Formula  Case  Functional  Remark  Result
interstitial oxygen in amorphous indium gallium zinc oxide (In:Ga:Zn = 4:1:1)  where, in charge state 0, a peroxide bond joins an O lying 2.12 and 2.29 Å from two In atoms to an O lying 2.07 Å from Ga and 2.17 and 2.49 Å from two In atoms  DD-PBE0  a learned potential made the glass; not checked against measurements, and a related check on crystals missed; a single hole may be bound too weakly; one site in one model; includes a lasting rearrangement of the glass  effective Hubbard correlation energy U of the defect -0.57 eV
interstitial O in amorphous In-Ga oxide (In:Ga = 3:1)  at a site where it rests at charge 0 as a peroxide ion, with O bonded to Ga at 1.96 Å, In at 2.20 Å, and O bonded to Ga at 1.88 Å, In at 2.56 Å  HSE06 (relaxed in HSE06)  a learned potential made the glass; not checked against measurements, and a related check on crystals missed; one site in one model  effective Hubbard correlation energy U of the defect -0.81 eV
N vacancy in the interfacial region of pseudomorphic Al0.25Ga0.75N on GaN(0001)  3.6 Å into GaN from interface 2, N-face GaN (000-1) / Al0.25Ga0.75N, 4-fold Ga coordination  HISS  one site in one model; the same calculation in HSE06 missed its lab check  effective Hubbard correlation energy U of the defect at charge +2 -0.08 eV; effective Hubbard correlation energy U of the defect at charge +1 2.73 eV; effective Hubbard correlation energy U of the defect at charge 0 0.06 eV
an O vacancy near the interface of amorphous Al2O3 on amorphous In3GaZn2O8  6.8 Å into the amorphous In3GaZn2O8 from interface 1, at a site bonded to 1 Ga + 1 In + 2 Zn  r2SCAN  one site in one model; includes a wider rearrangement of the stack; not converged with the cell's size; an unsure charge correction; a lower structure may be missing; the same calculation in HSE06 missed its lab check  effective Hubbard correlation energy U of the defect at charge +1 0.02 eV